formula  space group  system  functional  result  experiment
PrRu2Si2  I4/mmm  -  DFT (r2SCAN)  volumetric mass density 7.58 g cm⁻³; energy relative to the most stable decomposition products -176 meV per atom; DOS at the Fermi level 0.41 per eV per atom  -
RbTeO3  I4mm  -  DFT (r2SCAN)  volumetric mass density 5.11 g cm⁻³; energy relative to the most stable decomposition products 73 meV per atom; cohesion energy 3.65 eV/atom  -
RuRh3In4  Im-3m  -  r2SCAN+rVV10  volumetric mass density 11.13 g cm⁻³; energy relative to the most stable decomposition products 1 meV per atom; cohesion energy 4.79 eV/atom; DOS at the Fermi level 0.16 per eV per atom  -
BiSnTe2  R-3m  -  r2SCAN+rVV10  volumetric mass density 7.58 g cm⁻³; energy relative to the most stable decomposition products 116 meV per atom; cohesion energy 2.90 eV/atom; DOS at the Fermi level 0.53 per eV per atom  -
Li2CdTe2  P3m1  -  r2SCAN+rVV10  volumetric mass density 4.85 g cm⁻³; energy relative to the most stable decomposition products 31 meV per atom; cohesion energy 2.80 eV/atom  -
copper thiogallate  Pna21  -  DFT (r2SCAN)  volumetric mass density 4.40 g cm⁻³; energy relative to the most stable decomposition products 7 meV per atom; cohesion energy 3.87 eV/atom  CuGaS2 (chalcopyrite, I-42d): density = 4.35 g/cm³
LaIr4Ge3P9  R3  -  DFT (r2SCAN)  volumetric mass density 8.38 g cm⁻³; energy relative to the most stable decomposition products -1 meV per atom; cohesion energy 5.19 eV/atom  -
LiBa2SrGaP2H2S  Pmm2  -  SCAN  volumetric mass density 4.27 g cm⁻³  -
Sr4Al2Ir2SbAsO6  Pc  -  DFT (r2SCAN)  volumetric mass density 6.85 g cm⁻³; energy relative to the most stable decomposition products 54 meV per atom; cohesion energy 5.55 eV/atom; DOS at the Fermi level 0.18 per eV per atom  -
Nb3Be2Ge2  Immm  -  DFT-PBEsol  volumetric mass density 7.52 g cm⁻³; energy relative to the most stable decomposition products 10 meV per atom; DOS at the Fermi level 0.43 per eV per atom  -
BAsO3  Cc  -  DFT (r2SCAN)  volumetric mass density 3.20 g cm⁻³; cohesion energy 5.37 eV/atom  -
Ba5O4  Immm  -  r2SCAN+rVV10  volumetric mass density 5.76 g cm⁻³; energy relative to the most stable decomposition products 59 meV per atom; cohesion energy 4.96 eV/atom; DOS at the Fermi level 0.34 per eV per atom  -
CaDy16ZrSe9S18  P1  -  DFT (r2SCAN)  volumetric mass density 5.48 g cm⁻³  -
Pb5Ti5O14  P1  -  r2SCAN+U  volumetric mass density 7.41 g cm⁻³; energy relative to the most stable decomposition products 108 meV per atom  -
SrTi2O5  Cmcm  -  DFT (r2SCAN)  volumetric mass density 4.48 g cm⁻³; energy relative to the most stable decomposition products 65 meV per atom; cohesion energy 6.51 eV/atom  -
trifluoramine  R3c  -  r2SCAN+rVV10  volumetric mass density 2.15 g cm⁻³; energy relative to the most stable decomposition products 8 meV per atom; cohesion energy 2.39 eV/atom  -
NaInSb2  P21  -  r2SCAN+rVV10  volumetric mass density 4.89 g cm⁻³; energy relative to the most stable decomposition products 58 meV per atom; cohesion energy 2.60 eV/atom  -
Mn5Fe2H13  P-1  -  DFT (r2SCAN)  volumetric mass density 4.48 g cm⁻³; energy relative to the most stable decomposition products 48 meV per atom; cohesion energy 2.85 eV/atom; DOS at the Fermi level 0.10 per eV per atom  -
Mn4Co4GeSi3  Pm  -  DFT (r2SCAN)  volumetric mass density 6.92 g cm⁻³; energy relative to the most stable decomposition products 19 meV per atom; cohesion energy 4.54 eV/atom; DOS at the Fermi level 0.17 per eV per atom  -
Hf3Be3C5  R3m  -  DFT (r2SCAN)  volumetric mass density 8.91 g cm⁻³; energy relative to the most stable decomposition products 349 meV per atom; cohesion energy 6.59 eV/atom; DOS at the Fermi level 0.26 per eV per atom  -
PbGe3O8  P-3m1  -  DFT (r2SCAN)  volumetric mass density 7.06 g cm⁻³; cohesion energy 4.63 eV/atom  -
LaPdO2  I4/mcm  no spin  DFT (r2SCAN)  volumetric mass density 7.57 g cm⁻³; cohesion energy 5.62 eV/atom; DOS at the Fermi level 0.276 per eV per atom  -
Rb5AlO4  Pca21  -  DFT (r2SCAN)  volumetric mass density 3.83 g cm⁻³; energy relative to the most stable decomposition products 30 meV per atom; cohesion energy 3.64 eV/atom  -
Hf6NbN7  R-3  -  DFT (r2SCAN)  volumetric mass density 13.02 g cm⁻³; energy relative to the most stable decomposition products 42 meV per atom; cohesion energy 7.37 eV/atom; DOS at the Fermi level 0.31 per eV per atom  -
YAlF6  R-3  -  DFT (r2SCAN)  volumetric mass density 3.26 g cm⁻³; energy relative to the most stable decomposition products 42 meV per atom; cohesion energy 5.76 eV/atom  -
Si2O3  P6322  -  DFT (r2SCAN)  volumetric mass density 2.27 g cm⁻³; cohesion energy 6.16 eV/atom  -
Mg3GeTe  R3m  -  r2SCAN+rVV10  volumetric mass density 3.42 g cm⁻³; energy relative to the most stable decomposition products 75 meV per atom; cohesion energy 2.95 eV/atom  -
Co2Al2GeO8  C2/m  -  r2SCAN+U  volumetric mass density 4.84 g cm⁻³; energy relative to the most stable decomposition products 63 meV per atom  -
KBaBiTeO6  R3  -  DFT (r2SCAN)  volumetric mass density 6.66 g cm⁻³; energy relative to the most stable decomposition products 11 meV per atom; cohesion energy 4.26 eV/atom  -
PaNb3O10  P6/mmm  -  r2SCAN+rVV10  volumetric mass density 5.97 g cm⁻³; energy relative to the most stable decomposition products 108 meV per atom; cohesion energy 7.04 eV/atom  -
LiInSb4  Pnma  -  DFT (r2SCAN)  volumetric mass density 5.30 g cm⁻³; energy relative to the most stable decomposition products 60 meV per atom; cohesion energy 2.55 eV/atom  -
CaCd2Sb2  P-3m1  -  r2SCAN+rVV10  volumetric mass density 5.94 g cm⁻³; energy relative to the most stable decomposition products -56 meV per atom; cohesion energy 2.67 eV/atom  -